DFT results

Stillinger-Weber (force field) predicts that Cd₅S₄Se [Imm2] (uniaxial [001] strain of -1.2%) has an energy relative to the unstrained cell of 0.999 meV/atom and a uniaxial stress, positive in tension of -1.025 GPa.
DFT-r2SCAN gives Li3VO4 [Pnma] (-3% uniaxial strain along [001]) an energy relative to the unstrained cell of 2.207 meV/atom and a uniaxial stress, positive in tension of -1.553 GPa.
rev-vdW-DF2 gives MoSeTe [P3m1] (biaxially strained by +1.5% in the (0001) plane, cell otherwise fixed) an energy relative to the unstrained cell of 5.368 meV/atom and a mean in-plane stress, positive in tension of 2.547 GPa.
PET-OMat-S (machine-learned potential) predicts that CuBaF₄ [Cmc2₁] (uniaxial [100] strain of -1%) has an energy relative to the unstrained cell of 0.120 meV/atom and a uniaxial stress, positive in tension of -0.254 GPa.